Simulation summary

compound & symmetry & case & method & remark & adsorption energy per F atom relative to ½ F2 (negative = bound, no ZPE) [eV] \\
\hline
cubic niobium metal & No. 229 & isolated 1.17 nm thick (110) slab, 5 layers of atoms, upper face decorated with ordered fluorine adatoms at an areal density of 6.4 nm⁻² & PBEsol on rescaled r2SCAN geometries & not checked against measurements & -4.61 \\